{"compound": "Si2N2O", "space_group": "Cmc21", "system": "O on N's site next to a vacancy of N, charge -2", "method": "r²SCAN", "remark": "such values missed their lab check; the frozen core may make Si's shifts 10 to 20% too large", "initial-state ΔBE(Si 2p) vs. defect-free crystal (single atom at r = 1.4 Å from defect center) [eV]": -1.66, "initial-state ΔBE(Si 2p) vs. defect-free crystal (single atom at r = 1.9 Å from defect center) [eV]": -2.23, "initial-state ΔBE(Si 2p) vs. defect-free crystal (single atom at r = 2.1 Å from defect center) [eV]": -1.97, "initial-state ΔBE(Si 2p) vs. defect-free crystal (single atom at r = 3.0 Å from defect center) [eV]": -2.57, "initial-state ΔBE(Si 2p) vs. defect-free crystal (single atom at r = 3.1 Å from defect center) [eV]": -1.33, "initial-state ΔBE(Si 2p) vs. defect-free crystal (single atom at r = 3.5 Å from defect center) [eV]": -2.04}
{"compound": "dimerized Si(100)-(2×1) slab with one Si–NH₂ and one Si–H bond per dimer (all Si–NH₂ on the same side of the row)", "system": "band of the scissor of NH2 bonded to Si (2 modes per cell) at the reacting site after the step N-H* + HfCl4 → N-HfCl3* + HCl, 1.2 nm² supercell", "method": "GGA-PBEsol", "remark": "the product may have lower forms", "ω_harm (intensity-weighted mean) [cm⁻¹]": 1500}
{"compound": "monoclinic gallium oxide", "system": "As_O defect, oxygen site having 3 gallium neighbours, mean distance 1.87 Å, excess of spin-up over spin-down worth 1 μB at charge +2 and 0 μB at charge +1, charge +2 relaxed to a metastable form", "method": "HISS", "remark": "one charge is never the lowest (negative U); such values missed their lab check", "Franck–Condon energy EFC in final charge state +2, from the ground-state geometry of initial charge state +1 [eV]": 1.14, "S (q = +2, from the q = +1 geometry)": 34, "effective phonon energy ħΩ in charge state +2, along the +2/+1 configuration coordinate [meV]": 28, "Franck–Condon energy EFC in final charge state +1, from the ground-state geometry of initial charge state +2 [eV]": 1.38, "S (q = +1, from the q = +2 geometry)": 36, "effective phonon energy ħΩ in charge state +1, along the +2/+1 configuration coordinate [meV]": 34}
{"compound": "gaseous CuClBr⁻", "system": "singlet, anion of: bromochlorocopper", "method": "ωB97X-D3(BJ)", "R_Cu–Cl [Å]": 2.149, "R_Cu–Br [Å]": 2.276, "Br–Cu–Cl interatomic angle [°]": 180}